Calculations on polar orthorhombic Hf$_{0.5}$Zr$_{0.5}$O$_2$ (space group 29) with cation-site Sb at 12.5% and compensating O vacancies on 3.12% of the O sublattice (stress-free, one quasi-random Hf14Zr14Sb4O62 cell, single domain, axis 1 the long one and 3 along the polarization as counted from fluorite) with DFT-PBEsol (remark: not checked against measurements) yield a piezoelectric modulus e$_{31}$ of -1.98 C/m2, a piezoelectric modulus e$_{32}$ of -1.74 C/m2, a piezoelectric modulus e$_{15}$ of -0.61 C/m2 and a piezoelectric modulus e$_{24}$ of 0.69 C/m2.
Calculations on CoH(PF$_3$)$_4$ on Co/Si-terminated CoSi(100) with 12.8 preadsorbed Si atoms per nm² (1.56 nm² cell) with rev-vdW-DF2 yield a longest Co–P bond in the adsorbed species of 2.08 Å, a longest F–P bond in the adsorbed species of 1.59 Å and an internal Co-H bond length of the adsorbate of 1.55 Å.
With CCSD(T)//PBE0-D3(BJ), we obtain for the gas-phase reaction Hf(NMe2)3(StBu) → Hf(NMe2)3 + StBu (remark: not checked against measurements) a bond dissociation enthalpy at 298 K of 399.9 kJ/mol.
Calculations on HCl on an a-SiO$_2$ slab with surface densities of 2.1 trimethylsiloxy and 2.1 OH per nm² (coverage 0.69 per nm², intact) with r²SCAN+rVV10 (remark: one small patch, and a learned potential made the glass; the surface is metastable, as it has a lower form) yield a surface preparation energy (distortion to the adsorption geometry) of 0.05 eV, a ΔE$_{def}$ of the adsorbate of 0.01 eV, an interaction term of the adsorption energy, with adsorbate and surface in their deformed geometries of -0.47 eV, a nonlocal vdW term of the adsorption energy of -0.15 eV, a change in zero-point energy upon adsorption of 0.05 eV and a maximum harmonic frequency of the adsorbate of 2539 cm⁻¹.
Calculations on the reaction H* + H* → H2(g) (recombinative desorption) at neighbouring atoms of two dimers in one row (Ge-H and Si-H) on clean Ge(001)-(2×1) apart from the reaction site (2.56 nm² cell) with rev-vdW-DF2//r²SCAN+rVV10 (remark: r2SCAN+rVV10 missed its lab check on barriers) yield an activation energy E$_a$ of 1.53 eV and a reverse activation barrier measured from the adsorbed final state of 0.43 eV.
Calculations on a Zn atom (bonded to 4 O; 3.87 Å from the defect) at an O vacancy holding two H (charge +2; as one H on metal and a hydroxyl; the missing O was bonded to 4 In; nearest metals In at 2.3 Å, In at 2.3 Å, In at 2.3 Å, In at 2.6 Å and Ga at 3.6 Å) in InGaZnO$_4$ (amorphous, low density, 5.53 g/cm³) with DFT-r2SCAN (remark: not checked against measurements; a learned potential made the glass; without the cell's charged background, about 0.2 eV higher per unit of positive charge; with the core hole its sign may differ) yield an initial-state Zn 1s core-level binding energy shift relative to the Zn average in the defect-free film of 0.59 eV and a Zn 1s BE shift (initial state only, same atom, defective minus pristine) of 0.19 eV.
With DFT-HSE06, we obtain for an Al-for-Zr substitution (AlZr) in HZO (Pc) (an ordered alloy, in its lowest form at each charge) (remark: not checked against measurements) a relaxation volume of the defect with charge -1, electron chemical potential at the VBM of -2.3 Å^3, a defect relaxation volume in charge state -1 at E$_F$ = E$_{CBM}$ of -4.1 Å^3, a ∂E^f/∂ε$_{biax}$, (001) plane, tensile ε > 0, q = -1, E$_F$ = VBM of 43 meV/% and a formation energy strain slope, uniaxial tension ∥ [100], q = -1, E$_F$ − E$_{VBM}$ = 0 of -3 meV/%.
Calculations on the aqueous conversion of [Cu(NH2OH)(OH)(H2O)3]⁺ (square pyramidal, doublet, ligand bound by 1 amine N, protonated at O on N) to [Cu(NH2OH)(OH)(H2O)2]⁺ (square planar, doublet, ligand bound by 1 amine N, protonated at O on N) (balanced by liquid water; ligand, in any protonation state: hydroxylamine) with ωB97M-V/SMD//B3LYP-D4 with no outer waters (remark: not checked against measurements) yield a change in standard Gibbs free energy at 25 °C of 9.7 kJ/mol.
With transition-state theory on optB88-vdW//r²SCAN+rVV10, we obtain for the reaction O-H* + HfI4 → O-HfI3* + HI at a full inhibitor layer of bis(dimethylamino)dimethylsilane (bound by SiMe2(NMe2)2 + H* → SiC4H12N* + C2H7N; 1.7 per nm²) on amorphous HfO$_2$ with 6.7 OH/nm² (1.19 nm² cell, gas at 10 Pa) (remark: not checked against measurements; an unconfirmed saddle; includes a rearrangement of the surface; one patch of a glass that a learned potential made; other bonds change too; with estimated vibrations) a lg(r$_{net}$ / s⁻¹) per site, competing pathways excluded, T = 150 °C of 4.0, a lg(r$_{net}$ / s⁻¹) per site, competing pathways excluded, T = 250 °C of 3.9 and a lg(r$_{net}$ / s⁻¹) per site, competing pathways excluded, T = 350 °C of 3.9.
With HSE06-D3(BJ)//r²SCAN+rVV10, we obtain for the reaction O-H* + Ti(NMe2)4 → O-Ti(NMe2)3* + HNMe2 (Ti(NMe2)4 = tetrakis(dimethylamido)titanium) at a full inhibitor layer of aniline (bound by aniline + OH* → C6H6N* + H2O; 2.7 per nm²) on amorphous TiO2 with 4.1 OH per nm² (1.46 nm² cell) (remark: not checked against measurements; a surface atom is drawn up, over an unknown barrier; one patch of a glass that a learned potential made) a reaction energy with the products still adsorbed, referenced to the separated reactants of -1.59 eV and a ΔE$_{rxn}$ (separated reactants → separated products) of -0.36 eV.
With RPBE//rev-vdW-DF2, we obtain for the reaction SiFI3* → SiI3* + F* on Ru/Si-terminated CsCl-type RuSi(110) (remark: not checked against measurements) a reaction energy E$_{rxn}$, non-interacting separate adsorbates of -0.94 eV.
Calculations on Zr-substituted Mo(110) (one host atom replaced in the top layer) with BEEF-vdW on rescaled rev-vdW-DF2 geometries (remark: the same calculation in rev-vdW-DF2 missed its lab check on pure metals) yield a formation energy of substitutional Zr on the Mo site (referenced to the elemental solids) of -1.06 eV and a segregation energy E$_{seg}$ with respect to the same type of site at a depth of 4.4 Å (negative if this site is favoured) of -0.83 eV.
Calculations on the reaction PtF6* + Si* → PtF5* + SiF* on Si-terminated PtSi(011) (axes b < a < c) with r²SCAN+rVV10//rev-vdW-DF2 (remark: the same calculation in rev-vdW-DF2 missed its lab check; the surface itself rearranges; DFT didn't follow the whole path) yield an activation energy E$_a$ (reference: reactants adsorbed separately) of 0.90 eV.
Calculations on InGaZnO4 (R3m) with Nb on 25% of the Ga sites (3.1×10²¹ cm⁻³) (crystal with Ga and Zn in separate layers, periodic array of neutral dopants, at the undoped r2SCAN lattice, site symmetry m, no spin-orbit coupling) with HSE06 on r²SCAN geometries (remark: this method missed its lab check; another form is close in energy, and other methods may prefer it) yield a c-axis optical effective mass of the undoped host at the same electron density in the rigid-band approximation of 1.05 m_e and a conductivity effective mass perpendicular to c (pristine host, rigid-band model, same electron density) of 0.532 m_e.
With rev-vdW-DF2, we obtain for W$_{17}$O$_{47}$ (P2/m) (remark: open d shells are described poorly without a U; only collinear orders in a small cell were searched) a net moment m per formula unit of 0.92 μB and a maximum local moment m$_{max}$ of 0.24 μB.
With ωB97M-V//ωB97X-D3(BJ), we obtain for electron-impact ion-pair formation from gas-phase CH$_2$Cl$_2$ giving CH$_2$Cl⁺ and Cl⁻ (remark: not checked against measurements) a thermochemical onset at 0 K of 8.45 eV.
Calculations on BaTiO$_3$ (perovskite, 8 f.u. cell, 3 Sn in place of Ti) (one quasi-random cell, stress-free, space group Cm, pseudocubic axes a ≤ b ≤ c) with DFT (LDA) (remark: not checked against measurements; includes local shifts around the defects) yield an average polar displacement of Ti along a of 0.040 Å, a mean polar off-centring of titanium along the b axis of 0.086 Å and a mean Ti polar displacement ⟨u$_c$⟩ of 0.086 Å.
Calculations on the C vacancy at the C core of the Lomer edge dislocation in SiC (F-43m) (Burgers vector 1/2⟨110⟩, line along ⟨110⟩, glide plane (001), core structure: 5/7 ring, one defect per 12.3 Å of line) with DFT-r2SCAN (remark: the crystal between the cell's cores is strongly sheared) yield a separation between the most favourable binding site and the centre of the dislocation core in charge state +2 of 2.7 Å and an excess Voronoi cell volume in the defect-free core at its preferred segregation site (charge state +2) of -13.3 %.
With rev-vdW-DF2, we obtain for *SiBr$_2$I$_2$ → *SiBrI$_2$ + *Br on TaSi$_2$(10$\bar{1}$2) (Si-terminated) (remark: not checked against measurements) a reaction energy E$_{rxn}$, non-interacting separate adsorbates of -1.54 eV.
Calculations on the nitrogen-on-oxygen substitutional defect in amorphous indium-gallium-zinc oxide (In:Ga:Zn molar ratio of 1:4:1) (mean over 3 sites with 1 In + 2 Ga around the replaced O) with DFT-HSE06 (remark: a learned potential made the glass; not checked against measurements, and a related check on crystals missed; a single hole may be bound too weakly) yield a (1+/0) defect level below the bottom of the conduction band of 1.37 eV, a (0/1−) defect level below the bottom of the conduction band of 0.79 eV, a (1+/0) defect level above the top of the valence band of 1.57 eV and a (0/1−) defect level above the top of the valence band of 2.15 eV.
Calculations on the reaction CH3N(CH2)CH3* → CH3N(CH)CH3* + H* on Al/Ni-terminated NiAl(110) with r²SCAN+rVV10//rev-vdW-DF2 (remark: not checked against measurements) yield a reaction energy E$_{rxn}$, non-interacting separate adsorbates of 0.13 eV.
Calculations on an inhibitor layer of methanethiol (bound by MeSH + NH2* → CH3S* + NH3) on amorphous Si$_3$N$_4$ film surface with NH$_2$ and NH site densities of 4.3 and 4.3 nm⁻², respectively (1.16 nm² cell) with ωB97M-V//r²SCAN+rVV10 (remark: r2SCAN+rVV10 missed its lab check on layers' densities and losses; one patch of a glass that a learned potential made; the slab has a lower form; this layer may not form) yield a saturation packing density, limited by available sites or by a loss of over 0.5 eV in energy gain relative to the first molecule of 3.4 molecules per nm².
With rev-vdW-DF2, we obtain for an ordered monolayer of the carboxylic acid C3H6O2 (R-COOH → RCOO* + ½ H2, R = ethyl) on clean (100) facet of TiN (3.2 molecules per nm², 2 per cell) (remark: not checked against measurements) an energy change per molecule on reaction of the gas with the uncoated surface (negative if energy is released) of -2.35 eV, a reaction energy per unit area relative to the uncoated surface and gas-phase molecules (negative = favorable) of -7.5 eV/nm² and a Φ$_{bare}$ of 3.18 eV.
With DFT-HSE06, we obtain for one extra H2O molecule (intact or dissociated into two OH groups) in amorphous In-Ga-Zn-O (In:Ga:Zn = 2:1:1) (at a site beside a void where it rests at charge 0 as two hydroxyls, with O bonded to Ga at 1.99 Å, In at 2.17 Å, In at 2.49 Å, and O bonded to In at 2.04 Å, In at 2.15 Å, Fermi level at the conduction band minimum, against water vapour) (remark: a learned potential made the glass; not checked against measurements, and a related check on crystals missed; without dispersion; one site in one model) a ΔE$_f$ (charge 0) of -1.42 eV.